Formula	Symmetry	Case	Method	Result
chalcopyrite ZnSiAs2	I-42d	(110) surface	the study of adsorption in HSE06 (starting from r2SCAN+rVV10's structures)	adsorption energy of O by HSE06 0.35 eV; adsorption energy of S by HSE06 -0.15 eV; adsorption energy of O less that of S by HSE06 0.50 eV
Ca2PtO4	Cmmm	-	r2SCAN+U, scaled to measurement	energy of Mn²⁺'s emission from r2SCAN+U 1.95 eV
Cd₂SiP₄O₁₄	C2/c	Se_Cd	the study of a defect in HSE06 (with r2SCAN's lattice and size correction)	defect's donor level by HSE06, below the conduction-band bottom 3.76 eV; defect's acceptor level by HSE06, above the valence-band top 4.08 eV; defect's deepest level by HSE06, from the nearer band edge 2.48 eV
HfSeS	P3m1	-	HSE06	theoretical band gap 1.30 eV
ZnMgSi₂Sb₄	I4̄	-	r2SCAN	electronic permittivity by r2SCAN 12.88
GaScO₃	P6₃cm	-	r2SCAN	volume 10.9 Å³/atom
LuAl3C3	P63/mmc	-	r2SCAN	energy of the cheapest swap of two unlike atoms 3.52 eV
Ga₂Co₅Mn	R3̄m	-	r2SCAN	density 8.81 g/cm³; energy above competing phases -26 meV/atom; cohesive energy 4.24 eV/atom; states at Fermi level 0.33 per eV per atom
CaAl2O4	Pna21	-	r2SCAN+U, scaled to measurement	energy of Mn²⁺'s emission from r2SCAN+U 2.21 eV
Ti₅CN₄	R3̄m	(101̄10)-oriented surface	RPBE	adsorption energy of H by RPBE 0.207 eV
TaSc₄N₅	Immm	-	r2SCAN	elongation of the equilibrium shape 1.01; flatness of the equilibrium shape 1.005; mean surface energy of the equilibrium shape 1.45 J/m²; formation energy of a 5 nm particle -1.879 eV per atom; sphericity of the equilibrium shape 0.81
silicon oxide phosphate	R3̄	-	the study of doping limits (r2SCAN, against HSE06's band edges)	p-type doping limit above the valence-band top 1.36 eV